r2SCAN+U+rVV10 gives CoMn5O12 (space group C2/m) (at 600 K) a lattice thermal conductivity of 41 W/(m K), an isotopically pure lattice thermal conductivity of 41 W/(m K), a lattice thermal conductivity in 100 nm grains of 30 W/(m K), a lattice thermal diffusivity of 11 mm²/s, an isochoric heat capacity of 3.60 MJ/(m³ K) and a heat capacity weighted anharmonic linewidth percent of frequency of 0.83.
r2SCAN + spin-orbit coupling gives free holes in Ga3O3(PO4) (space group R3m, #160) a Seebeck coefficient at 600 K (doping 1e+18 per cm³) of 837 μV/K, a Seebeck coefficient at 600 K (doping 1e+19 per cm³) of 638 μV/K, a Seebeck coefficient at 600 K (doping 1e+20 per cm³) of 440 μV/K and a Seebeck coefficient at 600 K (doping 1e+21 per cm³) of 244 μV/K.
r2SCAN + spin-orbit coupling gives electron transport in Li4TiO4 (space group Cmcm, #63) (remark: The electrons are so heavy that they may hop rather than move in bands, which the calculation assumes) a highest power factor over relaxation time (300 K) of 8.8 ×10¹⁰ W/(m K² s), a highest power factor over relaxation time (600 K) of 9.8 ×10¹⁰ W/(m K² s) and a highest power factor over relaxation time (900 K) of 8.6 ×10¹⁰ W/(m K² s).
r2SCAN+rVV10 gives CrGeSe3 (space group R-3, #148) (evaluated at temperature T = 600 K) a median speed (heat carriers along the best direction) of 2.3 km/s and a median lifetime (heat carriers along the best direction) of 18 ps.
r2SCAN + spin-orbit coupling gives free holes in gudmundite (FeSbS) (remark: The undoped crystal's own electrons and holes change the coefficient by 10 μV/K or more up to 10¹⁸ per cm³ at 600 K and up to 10²⁰ at 900 K, and the second set's often at heavier doping and lower temperature too. Those values, of which some even have their sign reversed, hang on the gap, and on giving electrons and holes the same relaxation time. r2SCAN usually makes a gap too narrow) a highest power factor over relaxation time (300 K) of 22 ×10¹⁰ W/(m K² s), a highest power factor over relaxation time (600 K) of 30 ×10¹⁰ W/(m K² s) and a highest power factor over relaxation time (900 K) of 30 ×10¹⁰ W/(m K² s).
r2SCAN and r2SCAN+rVV10 predicts that NaGaCl4 (space group P212121) (remark: signs depend on the cell's orientation) has an electrons' part of the Pockels coefficient (r41) of -0.09 pm/V, an electrons' part of the Pockels coefficient (r63) of -0.09 pm/V and an electrons' part of the Pockels coefficient (r52) of -0.09 pm/V.
DFT-r2SCAN gives SrNbVO6 (space group P3) a strongest infrared line of 618 cm-1, a strongest infrared line's intensity of 5019 km/mol, a total infrared intensity of 10494 km/mol and a highest polar longitudinal frequency of 838 cm-1.
r2SCAN+U predicts that ZnIn2CrO6 (space group P1) has a rms displacement at 298 K (Zn, a) of 0.076 Å, a rms displacement at 298 K (Zn, b) of 0.074 Å, a rms displacement at 298 K (Zn, c) of 0.091 Å, a rms displacement at 298 K (In, a) of 0.064 Å, a rms displacement at 298 K (In, b) of 0.064 Å and a rms displacement at 298 K (In, c) of 0.069 Å.
DFT-r2SCAN gives SrCo2Al9 (space group P6/mmm, #191) a rms displacement at 298 K (Sr, c) of 0.089 Å, a rms displacement at 298 K (Sr, perpendicular to c) of 0.133 Å, a rms displacement at 298 K (Co, c) of 0.062 Å, a rms displacement at 298 K (Co, perpendicular to c) of 0.062 Å, a rms displacement at 298 K (Al, c) of 0.079 Å and a rms displacement at 298 K (Al, perpendicular to c) of 0.083 Å.
DFT-HSE06 predicts that CuPS3 (space group C2/m, #12) has an electronic permittivity of 5.43, a refractive index of 2.33, a birefringence of 0.278, a reflectance below the gap of 0.160 and an electronic polarisability of 15.3 Å³ per formula unit.
DFT-r2SCAN predicts that MgZnS2 (space group Pmn21) has a strongest infrared line of 348 cm-1, a strongest infrared line's intensity of 264 km/mol, a total infrared intensity of 1324 km/mol and a highest polar longitudinal frequency of 416 cm-1.
HSE06 + spin-orbit coupling gives holes in LaGaO3 (space group Pm-3m) a Seebeck coefficient at 600 K (doping 1e+18 per cm³) of 906 μV/K, a Seebeck coefficient at 600 K (doping 1e+19 per cm³) of 708 μV/K, a Seebeck coefficient at 600 K (doping 1e+20 per cm³) of 509 μV/K and a Seebeck coefficient at 600 K (doping 1e+21 per cm³) of 312 μV/K.
r2SCAN+U gives MgCr2O4 (space group Fd-3m) (at 600 K) a frequency below which heat is carried (50%) of 92 cm-1 and a frequency below which heat is carried (90%) of 233 cm-1.
r2SCAN+rVV10 predicts that LiBaBi (space group P63/mmc, #194) has a rms displacement along one axis at 298 K (Li) of 0.161 Å, a rms displacement along one axis at 298 K (Ba) of 0.117 Å and a rms displacement along one axis at 298 K (Bi) of 0.111 Å.
r2SCAN+rVV10 gives RbCeSe2 (space group R-3m, #166) an isochoric specific heat at 298 K of 0.254 J/(g K).
r2SCAN+U gives alpha-CrPO4 an energy above hull of 0.0 meV/atom and a density of 3.43 g/cm³.